- dissociative (e,2e) reaction of gas-phase SiHI leading to neutral SiH and the I⁺ ion: r2SCAN-D4//ωB97X-D3(BJ) (remark: not checked against measurements) 0 K thermochemical threshold energy 13.42 eV